DFT results

At the transition-state theory on rev-vdW-DF2//r²SCAN+rVV10 level, MoO2Cl2 adsorbed on a full inhibitor layer of butylphosphonic acid (bound by BuPO3H2 + OH* → PC4H10O3* + H2O; 3.4 per nm²) on amorphous SiO2 with 4.1 OH per nm² (1.45 nm² cell) (remark: not checked against measurements; one patch of a glass that a learned potential made; the slab has a lower form; with estimated vibrations) shows an activation energy for molecular desorption from the Arrhenius equation at 400 °C of 0.58 eV, a 250 °C rate constant for desorption as the intact molecule, as log10(k/s⁻¹) of 11.7 and a 400 °C rate constant for desorption as the intact molecule, as log10(k/s⁻¹) of 12.9.